First-principles data

[DFT (PBE)] Ru3HgC (space group Pm-3m, No. 221): density of states within about 0.2 eV of the Fermi level = 1.279 states/eV per atom
[r²SCAN+SOC] ZrWSiN (space group R3m, No. 160): density of states within about 0.2 eV of the Fermi level = 0.569 states/eV per atom, mean Fermi velocity = 3.636 10⁵ m/s
[LAK] ordered Hf0.5Ti0.5N (space group P4/mmm, No. 123), +1.5% biaxial strain in the (001) plane: density of states within about 0.2 eV of the Fermi level = 0.430 states/eV per atom, mean Fermi velocity = 7.123 10⁵ m/s, mean in-plane stress, positive in tension = 8.714 GPa
[rev-vdW-DF2] GeBiGaTe4 (space group R3m, No. 160), -2% biaxial strain in the (0001) plane: density of states within about 0.2 eV of the Fermi level = 0.329 states/eV per atom, energy relative to the unstrained cell = 4.881 meV/atom, mean in-plane stress, positive in tension = -1.298 GPa
[DFT (PBE)] Ni2NBr (space group P3m1, No. 156): density of states within about 0.2 eV of the Fermi level = 1.023 states/eV per atom, mean Fermi velocity = 2.219 10⁵ m/s
[DFT (PBEsol)] WTa2N3 (space group P-6m2, No. 187): density of states within about 0.2 eV of the Fermi level = 0.364 states/eV per atom
[DFT (PBEsol)] Nb2Al2CN3 (space group Cmmm, No. 65), on the lattice of Nb2V2CN3: density of states within about 0.2 eV of the Fermi level = 0.258 states/eV per atom
[DFT (PBE)] Lu2Ga2P2SbAs (space group Pmm2): density of states within about 0.2 eV of the Fermi level = 0.159 states/eV per atom
[DFT-LDA] Si2C3 (space group R-3m): density of states within about 0.2 eV of the Fermi level = 0.201 states/eV per atom
[AM05] CuAgO (space group F-43m) (remark: doubtful): density of states within about 0.2 eV of the Fermi level = 0.817 states/eV per atom
[r2SCAN meta-GGA] antiperovskite Cr3GaN (space group Pm-3m, No. 221): density of states within about 0.2 eV of the Fermi level = 0.927 states/eV per atom
[DFT-LDA] Sr2TiRuO6 (space group P4/mmm, No. 123), +3% shear strain between [100] and [001]: density of states within about 0.2 eV of the Fermi level = 0.389 states/eV per atom, largest spin moment on one atom = 0.000 μB
[DFT (PBE)] ReMoS3Se (space group P3m1, No. 156): density of states within about 0.2 eV of the Fermi level = 0.597 states/eV per atom, spin polarisation near the Fermi level = 2.38 %, largest spin moment on one atom = 0.086 μB
[revPBE] TiN: density of states within about 0.2 eV of the Fermi level = 0.409 states/eV per atom, mean Fermi velocity = 7.220 10⁵ m/s
[DFT (PBE)] Ba2VRuO6 (space group P4/mmm): density of states within about 0.2 eV of the Fermi level = 0.340 states/eV per atom, largest spin moment on one atom = 0.750 μB
[DFT (PBEsol)] V2N (space group I41/amd), +1.12% shear strain between [110] and [001]: density of states within about 0.2 eV of the Fermi level = 0.877 states/eV per atom, energy relative to the unstrained cell = 0.410 meV/atom, shear stress = 1.121 GPa